compound  symmetry  functional  result
eta-carbide-type Zr4Pt2O  -  r2SCAN meta-GGA  volume-normalised absorption cross-section of a small spherical particle in water over 400–700 nm 13 μm²/μm³; volume-normalised absorption cross-section of a small spherical particle in water over 700–1350 nm 5.3 μm²/μm³
Ba2Pd6SiP  R-3m  r2SCAN meta-GGA  minimum palladium–phosphorus bond distance d_min 2.38 Å; minimum palladium–silicon bond distance d_min 2.44 Å; minimum barium–palladium bond distance d_min 3.29 Å
RbSb2S4  #2  r²SCAN+rVV10 shifted to the HSE06 gap  long-wavelength refractive index 2.73; clamped-ion dielectric permittivity ε(∞) 7.44; refractive index n (λ = 589 nm) 3.08; long-wavelength birefringence 0.326; birefringence Δn at 589 nm 0.443; lowest photon energy with direct absorption coefficient α_dir ≥ 1 μm⁻¹ 2.44 eV
Rb2PbPuTe4  P2/m  r²SCAN+rVV10  electron mass parallel to the b-axis 2.7 m₀; electron m* at 3° relative to [10−1] 22 m₀